Simulation summary

When an interstitial H atom near the interface of Al₂SiO₅ with GaN(0001) (5.1 Å into GaN from interface 2, N face (000-1) of GaN against Al₂SiO₅, bonded to 1 N at charge +1 and to 3 Ga at charge -1) is calculated with HISS (remark: one site in one model; one charge is only metastable; the same calculation in HSE06 missed its lab check), the (+1/0) charge transition level above the VBM of GaN is 5.13 eV. When the removal of one surface atom as Ti(g) on rearranged form of bare C54-TiSi₂(001), after adsorbing 11.5 N per nm² (simulation cell with a 1.57 nm² cross-section parallel to the surface) is calculated with RPBE//r2SCAN+rVV10 (remark: not checked against measurements; a rebuilt layer, which a real surface needn't reach; an upper bound), the E_removal (easiest site found, any ligands from the surface) is 6.15 eV.